Relaxed structures from a DFT study of Cr on Al's site in Al8SbAs7 (F-43m)

They can include metastable forms and reference structures, such as a clean host or a free molecule. Learned potentials proposed many of the starting structures, and made any amorphous part.

A periodic cell (Al31As28CrSb4, charge -3, net moment 4 μB), relaxed in DD-RSH-CAM:
64
Lattice="0 11.485 0 -11.485 0 0 0 0 11.485" pbc="T T T"
Sb -5.774 5.713 0.037
Sb -11.361 0.125 0.126
Al -4.311 1.431 1.43
Al -10.056 7.175 1.429
Al -1.449 10.037 1.442
Al -7.337 4.15 1.472
Al -1.48 4.321 1.452
Al -4.25 7.236 1.48
Al -7.165 10.006 1.453
Cr -9.786 1.7 1.742
As -5.754 2.851 2.856
As -0.163 2.939 2.916
As -8.635 5.732 2.856
As -2.901 5.758 2.87
As -5.728 8.585 2.87
As -0.005 8.613 2.856
As -8.547 11.325 2.916
As -2.873 11.481 2.856
Al -7.297 1.458 4.189
Al -10.027 4.188 4.188
Al -1.493 7.232 4.24
Al -4.254 9.992 4.24
Al -1.472 1.459 4.303
Al -4.327 4.284 4.284
Al -7.203 7.159 4.284
Al -10.027 10.014 4.303
Sb -5.739 0.029 5.748
As -8.625 2.86 5.722
As -2.905 2.87 5.741
Sb -11.456 5.746 5.747
As -5.756 5.73 5.734
As -8.616 8.581 5.74
As -2.869 8.617 5.739
As -0.003 11.483 5.72
Al -10.052 1.434 7.173
Al -1.51 4.241 7.225
Al -7.207 4.279 7.173
Al -4.31 7.176 7.176
Al -7.245 9.976 7.226
Al -1.436 10.05 7.179
Al -4.228 1.498 7.263
Al -9.988 7.258 7.263
As -2.842 0 8.63
As -5.736 2.871 8.587
As -0.01 2.866 8.6
As -8.615 5.75 8.587
As -2.878 5.75 8.613
As -5.736 8.608 8.614
As -0.001 8.644 8.63
As -8.62 11.476 8.6
Al -7.184 1.452 10.011
Al -1.44 1.456 10.045
Al -4.266 4.241 9.989
Al -10.034 4.302 10.011
Al -7.245 7.22 9.989
Al -1.442 7.189 10.043
Al -10.03 10.046 10.045
Al -4.298 10.044 10.043
As -8.594 2.892 11.327
As -2.875 2.87 11.473
As -0.009 5.735 11.468
As -8.616 8.611 11.473
As -2.866 8.62 11.479
As -5.751 11.477 11.468

A periodic cell (Al31As28CrSb4, net moment 3 μB), relaxed in HSE06:
64
Lattice="0 11.485 0 -11.485 0 0 0 0 11.485" pbc="T T T"
As -2.878 2.864 0.001
As -11.473 5.702 0.005
As -8.617 8.603 0
As -2.84 8.625 0.002
Sb -11.414 0.069 0.065
Al -4.316 1.42 1.429
Al -7.238 4.225 1.448
Al -1.448 4.29 1.445
Al -10.06 7.158 1.427
Al -7.192 10.064 1.416
Cr -9.941 1.671 1.549
Al -4.247 7.25 1.484
Al -1.469 10.018 1.499
As -8.632 5.705 2.849
As -5.745 2.865 2.858
As -2.882 5.743 2.875
As -11.477 8.607 2.869
As -5.772 8.609 2.864
As -8.663 11.472 2.858
As -2.888 11.479 2.879
As -0.111 2.809 2.951
Al -7.259 1.494 4.227
Al -10.017 4.218 4.245
Al -1.497 7.239 4.248
Al -4.267 9.975 4.245
Al -4.326 4.302 4.307
Al -7.199 7.147 4.294
Al -10.066 10.045 4.32
Al -1.505 1.401 4.378
As -8.619 2.866 5.747
As -5.749 5.744 5.73
Sb -0.006 5.746 5.743
As -8.62 8.6 5.723
As -2.875 8.614 5.749
Sb -5.752 11.483 5.729
As -2.904 2.875 5.763
As -0.017 11.47 5.756
Al -10.059 1.42 7.167
Al -4.254 1.488 7.244
Al -1.499 4.249 7.237
Al -7.176 4.31 7.164
Al -9.988 7.242 7.24
Al -4.314 7.167 7.171
Al -7.238 9.972 7.218
Al -1.431 10.038 7.191
As -11.475 2.871 8.6
As -5.73 2.88 8.59
As -8.608 5.745 8.597
As -2.865 5.756 8.616
As -11.482 8.619 8.645
As -5.732 8.612 8.608
As -8.601 11.484 8.59
As -2.86 11.476 8.628
Al -7.134 1.424 9.997
Al -1.47 1.505 10.005
Al -10.029 4.299 10.027
Al -4.249 4.252 9.986
Al -7.232 7.229 9.985
Al -9.97 10.024 10.012
Al -1.42 7.158 10.075
Al -4.3 10.039 10.06
As -8.545 2.858 11.368
Sb -5.732 5.749 11.482
As -5.738 11.48 11.468
